Simulation summary

## dissociation step *CHCC → *CH + *C2 on the (110) facet of Mo
harmonic transition-state theory on RPBE//rev-vdW-DF2 results
log10 of the forward rate coefficient in s⁻¹ at 200 °C: 8.3
log10 of the forward rate coefficient in s⁻¹ at 300 °C: 9.2
log10 of the forward rate coefficient in s⁻¹ at 400 °C: 9.8
common logarithm of the rate constant of the back reaction in s⁻¹ per site, at 300 °C and unit coverages: 1.0

## the reaction H2O* → OH* + H* on Ru(0001) precovered with 7.9 O per nm², 1.02 nm² cell
harmonic transition-state theory on RPBE//rev-vdW-DF2 results
log10 of the forward rate coefficient in s⁻¹ at 200 °C: 2.6
log10 of the forward rate coefficient in s⁻¹ at 300 °C: 4.4
log10 of the forward rate coefficient in s⁻¹ at 400 °C: 5.7
common logarithm of the rate constant of the back reaction in s⁻¹ per site, at 300 °C and unit coverages: 9.7
log10 of the reactive sticking coefficient at 300 °C, neglecting site blocking by the layer: -9.7

## the reaction cyclo[CCH2CH2CHCHCH2CH2CH]* + O* → cyclo[CCH2CH2CHCCH2CH2CH]* + OH* on Ir(111)
harmonic transition-state theory on rev-vdW-DF2 results
remark: this method missed its lab check on barriers
log₁₀(k1/s⁻¹), forward step, per site with θ = 1 for each adsorbed reactant, T = 200 °C: 1.7
log₁₀(k1/s⁻¹), forward step, per site with θ = 1 for each adsorbed reactant, T = 300 °C: 3.7
log₁₀(k1/s⁻¹), forward step, per site with θ = 1 for each adsorbed reactant, T = 400 °C: 5.2
common logarithm of the rate constant of the back reaction in s⁻¹ per site, at 300 °C and unit coverages: 1.3

## N2H4(ads) → 2 NH2(ads) on Rh(211)
harmonic transition-state theory on rev-vdW-DF2 results
remark: this method missed its lab check on barriers
log10 of the forward rate coefficient in s⁻¹ at 200 °C: 10.5
log10 of the forward rate coefficient in s⁻¹ at 300 °C: 11.0
log10 of the forward rate coefficient in s⁻¹ at 400 °C: 11.4
common logarithm of the rate constant of the back reaction in s⁻¹ per site, at 300 °C and unit coverages: -8.2
log10 of the reactive uptake coefficient per gas-surface collision at T = 300 °C: 0.0